DFT results

zinc blende aluminum phosphide, (110) facet, thickness t = 9.7 Å by r2SCAN meta-GGA -> conduction band minimum below the vacuum level 4.6 eV
Ca2SbBr (P-6m2), (11-20) surface, 5.3 Å film by SCAN -> conduction band minimum below the vacuum level 2.6 eV
SC16 gallium arsenide (Pa3̄), (110) facet, thickness t = 4.9 Å by DFT-LDA (remark: doubtful: the cells may differ in a second way, such as a distortion that only some of them made, so their differences needn't come from the stated change) -> conduction band minimum below the vacuum level 4.5 eV [measured: GaAs (F-43m): electron affinity = 4.07 eV (single crystal, (110) face, photoelectric threshold minus gap)]
HfO2 (Pca21), (100) surface, 10.4 Å film by GGA-PBEsol -> conduction band minimum below the vacuum level 3.2 eV [measured: HfO2 (phase not stated): electron affinity = 2.7 eV]
alpha-quartz silica, (0001) facet, thickness t = 5.5 Å by r2SCAN meta-GGA -> conduction band minimum below the vacuum level 4.5 eV [measured: SiO2 (amorphous): electron affinity = 0.9 eV (298 K)]
Sn₃ZnO₄ (Pmm2), free-standing 2D crystal, 2-layer by HSE06@PBE (remark: doubtful) -> conduction band minimum below the vacuum level 2.7 eV
MgCdSe₂ (I4̄2d), (110) facet, thickness t = 10.6 Å by RPBE -> conduction band minimum below the vacuum level 3.8 eV
Si3N4, (0001) film, about 7 Å thick by PBE+D3(BJ) -> conduction band minimum below the vacuum level 3.8 eV
PbMgSeTe (R3m), (112̄0) facet, thickness t = 8.5 Å by DFT-LDA -> conduction band minimum below the vacuum level 3.8 eV
Cd3SSeTe (P3m1), (11-20) surface, 8.8 Å film by GGA-PBE -> conduction band minimum below the vacuum level 4.3 eV
wurtzite magnesium telluride, (112̄0) facet, thickness t = 11.4 Å by GGA-PBEsol -> conduction band minimum below the vacuum level 3.3 eV
GeSiO₄ (P2₁), (001) facet, thickness t = 14.1 Å by GGA-PBEsol -> conduction band minimum below the vacuum level 5.2 eV